First-principles data

## bare Ru(0001), reaction HfCp(NMe2)3 → Hf(C5H5)(NMe2)2* + NMe2* (HfCp(NMe2)3 = (cyclopentadienyl)tris(dimethylamido)hafnium) at a full inhibitor layer of butanethiol (bound by BuSH → C4H9S* + ½ H2; 5.7 per nm²), 1.57 nm² cell, gas at 10 Pa
transition-state theory on optB88-vdW//r²SCAN+rVV10 results
remark: not checked against measurements; a surface atom is drawn up, over an unknown barrier; from a constrained structure, not a true saddle; the final products' energy is unknown; the inhibitors move aside, over an unknown barrier; with estimated vibrations
log10 of the net rate per site in s⁻¹, ignoring competing reactions (150 °C): -94.1
log10 of the net rate per site in s⁻¹, ignoring competing reactions (250 °C): -77.5
log10 of the net rate per site in s⁻¹, ignoring competing reactions (350 °C): -66.1

## amorphous SiO2 with 4.1 OH per nm², reaction O-H* + RuO4 → O-RuO3(OH)* at a full inhibitor layer of butyl(dimethylamino)dimethylsilane (bound by SiMe2(nBu)(NMe2) + H* → SiC6H15* + C2H7N; 2.1 per nm²), 1.45 nm² cell, gas at 10 Pa
transition-state theory on HSE06-D3(BJ)//r²SCAN+rVV10 results
remark: not checked against measurements; one patch of a glass that a learned potential made; the product can fall back, so it assumes a further step that takes 1 s; the slab has a lower form; with estimated vibrations
log10 of the net rate per site in s⁻¹, ignoring competing reactions (150 °C): -23.5
log10 of the net rate per site in s⁻¹, ignoring competing reactions (250 °C): -21.4
log10 of the net rate per site in s⁻¹, ignoring competing reactions (350 °C): -19.9